Calculated properties

compound; space group; case; method; Te Bader charge q (ground state) [e]; shift in the QTAIM atomic charge of Te from its value in the defect-free crystal [e]
zinc-blende CdTe; F-43m; Sb on Cd's site, charge +1, atom: Te with 3 Cd at 2.89 Å and 1 Sb at 2.97 Å, 3.0 Å from the defect; r²SCAN; -0.54; 0.06